RPBE//rev-vdW-DF2 predicts that H atom transfer from adsorbed CHCHCH to the Al-terminated NiAl(100) surface, leaving CHCHC* has an Ea from the adsorbed reactant of 2.11 eV.

G0W0@ωB97X-D3(BJ)//ωB97X-D3(BJ) predicts that gaseous Si(vinyl)F3 (name: trifluoro(vinyl)silane) has a binding energy of occupied level 1 counted down from the HOMO, degenerate levels counted once of 11.4 eV, a binding energy of occupied level 2 counted down from the HOMO, degenerate levels counted once of 12.9 eV, a binding energy of occupied level 3 counted down from the HOMO, degenerate levels counted once of 15.2 eV, a binding energy of occupied level 4 counted down from the HOMO, degenerate levels counted once of 15.5 eV, a binding energy of occupied level 5 counted down from the HOMO, degenerate levels counted once of 16.0 eV and a binding energy of occupied level 6 counted down from the HOMO, degenerate levels counted once of 16.7 eV.